First-principles data

1. Li2TeF6 (space group No. 157): HSE06 hybrid DFT calculated least direct gap 6.06 eV